Computed values

Formula, Symmetry, System, Functional, Volume [Å³ per atom]
Cs2LiAlCl6, "Fm-3m, no. 225", at 1.5 GPa, PBEsol, 23.6
Rh5Cu, "P4/mmm, no. 123", -, HSE06, 13.3
Sc2In3N5, Imm2, -, r2SCAN+rVV10, 15.0
HfTiAu2, "P4mm, no. 99", at 7.5 GPa, PBEsol, 16.9
Nb2Ni, "I4/mcm, no. 140", +2.4% biaxial strain in the (100) plane, HSE06, 15.7
ZrNiCuSi2, I-4m2, -, MACE-MPA-0 (machine-learned potential), 14.0
Cu3PtCd8, "Pm-3m, no. 221", -, PET-OMAD-S (machine-learned potential), 20.0
SrCaSb4, P-1, -, HSE06, 30.8